Calculated properties

r2SCAN run on Sc₂Rh₃Al₉ (C2/c, monoclinic) finished: net magnetic moment μ = 0.0 μB/atom
r2SCAN run on Al₃₅O₃N₃₃ (P3m1, trigonal) finished: net magnetic moment μ = 0.0 μB/atom
r2SCAN run on Re₃MnGa₂Al₂Si₄ (P4mm, tetragonal) finished: net magnetic moment μ = 0.0 μB/atom
r2SCAN+U run on FeInGaO4 (P2/m) finished: net magnetic moment μ = 0.0 μB/atom
r2SCAN run on LuWO₄Cl (P4/nmm, tetragonal) finished: net magnetic moment μ = 0.0 μB/atom
r2SCAN+rVV10 run on lithium indium selenide (I4₁/amd, tetragonal) finished: net magnetic moment μ = 0.0 μB/atom
r2SCAN+rVV10 run on RbAl₂Hf₂N₅ (P3̄m1, trigonal) finished: net magnetic moment μ = 0.0 μB/atom
r2SCAN+rVV10 run on Rb₂ZnSnTe₄ (I4̄2m, tetragonal) finished: net magnetic moment μ = 0.0 μB/atom
r2SCAN+U run on Al₁₂Mo₁₂O₃₅N (Cm, monoclinic) (remark: the magnetic order is undecided) finished: net magnetic moment μ = 0.0 μB/atom
r2SCAN run on silicon carbide (P3, trigonal) finished: net magnetic moment μ = 0.0 μB/atom
r2SCAN run on Ba₂TaN₃ (C2/c, monoclinic) finished: net magnetic moment μ = 0.0 μB/atom
r2SCAN+rVV10 run on InHf3S6 (C2/m) finished: net magnetic moment μ = 0.0 μB/atom
r2SCAN+rVV10 run on GaBS₂ (P6₃mc, hexagonal) finished: net magnetic moment μ = 0.0 μB/atom
r2SCAN+rVV10 run on Tl₂YScTe₄ (R3̄m, rhombohedral) finished: net magnetic moment μ = 0.0 μB/atom
r2SCAN run on CsAg₂S₂ (I4/mmm, tetragonal) finished: net magnetic moment μ = 0.0 μB/atom
r2SCAN+U+rVV10 run on LiBa₆CaLa₆NiW₆O₃₆ (P1, triclinic) (remark: the magnetic order is undecided) finished: net magnetic moment μ = 0.0 μB/atom
r2SCAN run on Ca₂HfGeO₆ (P2₁/c, monoclinic) finished: net magnetic moment μ = 0.0 μB/atom
r2SCAN run on Zn₃Sn₂Ge₅P₆ (I4̄3m, cubic) finished: net magnetic moment μ = 0.0 μB/atom
r2SCAN+rVV10 run on cubic perovskite cesium cadmium fluoride finished: net magnetic moment μ = 0.0 μB/atom
r2SCAN+rVV10 run on K₂MgSiS₄ (I4̄2m, tetragonal) finished: net magnetic moment μ = 0.0 μB/atom
r2SCAN+rVV10 run on FeSbS (P21/c) finished: net magnetic moment μ = 0.0 μB/atom
r2SCAN run on ordered Sc₉Co₄Ga₂Ge₀.₅Si₀.₅ (P4/mmm, tetragonal) (remark: the magnetic order is undecided) finished: net magnetic moment μ = 0.0 μB/atom
r2SCAN run on TcCu₄₉Ge₆ (Pmm2, orthorhombic) finished: net magnetic moment μ = 0.0 μB/atom
r2SCAN run on ScCo₂RuB₂ (Cmmm, orthorhombic) finished: net magnetic moment μ = 0.0 μB/atom